{"formula": "Al4GeO8", "sg": "C2/m", "xc": "DFT (PBEsol)", "electron band mass [m_e]": 0.41}
{"formula": "Ge4S2SeTe", "sg": "Pm", "xc": "DFT-LDA", "remark": "doubtful", "electron band mass [m_e]": 0.23}
{"formula": "SnGe2SiO8", "sg": "Pm", "xc": "DFT (PBE)", "electron band mass [m_e]": 0.25}
{"formula": "MoSeTe", "case": "nanosheet", "xc": "DFT-LDA", "electron band mass [m_e]": 0.60}
{"formula": "Cd5ZnMg2O8", "sg": "Pm", "xc": "WC", "remark": "doubtful: the gap is so narrow that the bands may be inverted", "electron band mass [m_e]": 0.09}
{"formula": "Pb2K3CsO6", "sg": "Pm", "xc": "DFT-LDA", "electron band mass [m_e]": 0.42}
{"formula": "Rb3CsSe6", "sg": "Cm", "xc": "DFT (PBEsol)", "electron band mass [m_e]": 0.50}
{"formula": "Al4Sc2GaInO12", "sg": "P-1", "xc": "DFT (r2SCAN)", "electron band mass [m_e]": 0.40}
{"formula": "scandium niobate", "sg": "Cmc2_1", "xc": "DFT (PBE)", "remark": "doubtful", "electron band mass [m_e]": 1.55}
{"formula": "Al3PAs2", "sg": "Imm2", "xc": "PW91", "remark": "doubtful", "electron band mass [m_e]": 0.33}
{"formula": "Bi4CdCaO12", "sg": "Pm", "xc": "DFT (PBEsol)", "electron band mass [m_e]": 0.56}
{"formula": "BiSb5Se2Te7", "sg": "Cm", "case": "nanosheet, thickness 1 layer", "xc": "r2SCAN+D3(BJ)", "electron band mass [m_e]": 0.13}
{"formula": "Ge2PBr", "sg": "Pmn2_1", "case": "nanosheet, thickness 1 layer", "xc": "rev-vdW-DF2", "electron band mass [m_e]": 0.19}
{"formula": "AlIn2P2As", "sg": "P3m1", "xc": "DFT-LDA", "electron band mass [m_e]": 0.06}
{"formula": "Al2InYO6", "sg": "R3", "xc": "DFT (PBEsol)", "electron band mass [m_e]": 0.37}
{"formula": "rhombohedral Bi2Te3", "sg": "R-3m", "case": "sheet, 2 layers", "xc": "r2SCAN+rVV10", "electron band mass [m_e]": 0.10}
{"formula": "MgZnAl4O8", "sg": "F-43m", "xc": "DFT (PBEsol)", "electron band mass [m_e]": 0.36}
{"formula": "GaSc3In2N6", "sg": "Cm", "xc": "DFT-LDA", "electron band mass [m_e]": 0.33}
{"formula": "Cs2SnCl6", "sg": "I4/mmm", "xc": "DFT-LDA", "electron band mass [m_e]": 0.56}
{"formula": "Sn3SrBa2O9", "sg": "P-3m1", "xc": "DFT (PBE)", "electron band mass [m_e]": 0.14}
{"formula": "β-magnesium chloride", "case": "nanosheet, 3 ML", "xc": "rev-vdW-DF2", "electron band mass [m_e]": 0.36}
{"formula": "AlInGaSb3", "sg": "P1", "xc": "DFT (r2SCAN)", "electron band mass [m_e]": 0.07}
{"formula": "rhombohedral molybdenum disulfide", "case": "nanosheet, thickness 1 layer", "xc": "non-SCC DFTB+LJ (tight binding)", "electron band mass [m_e]": 0.61}
{"formula": "W2MoS6", "sg": "Cm", "case": "nanosheet, thickness 1 layer", "xc": "SCAN", "electron band mass [m_e]": 0.35}
{"formula": "Pb2SnCs3Br9", "sg": "P-3m1", "xc": "DFT (PBEsol)", "electron band mass [m_e]": 0.16}
{"formula": "Al2In6P6SbAs", "sg": "Cm", "xc": "DFT (PBEsol)", "electron band mass [m_e]": 0.07}
{"formula": "Sb4Se3Te3", "sg": "P2/m", "case": "nanosheet, 2 ML", "xc": "DFT-LDA", "remark": "doubtful: the gap is so narrow that the bands may be inverted", "electron band mass [m_e]": 0.10}
{"formula": "ZrHf3S4Se4", "sg": "P3m1", "xc": "PBE+D3(BJ)", "electron band mass [m_e]": 0.50}
{"formula": "Ga2TeS", "case": "nanosheet", "xc": "DFT (r2SCAN)", "electron band mass [m_e]": 0.22}
{"formula": "Ta2InScO8", "sg": "Cm", "xc": "DFT (PBE)", "electron band mass [m_e]": 1.25}
{"formula": "SnSe2", "sg": "Fdd2", "observed": "SnSe2 (P-3m1): electron mass = 0.4 m_e (single crystal, effective mass, n-type, uncertainty 0.2)", "xc": "DFT (r2SCAN)", "electron band mass [m_e]": 0.26}
{"formula": "Ta2Se5", "sg": "Pmmn", "xc": "r2SCAN+rVV10", "electron band mass [m_e]": 0.55}